First-principles data

Al1 Ga1 Se3 (Pmm2) was studied in PET-OMAD-S (machine-learned potential), where its enthalpy of formation equals -0.7 eV atom⁻¹.

Fe5 Pb1 (P-3m1) was studied in DFT (PBEsol), where its net magnetization equals 1.9 Bohr magnetons per atom.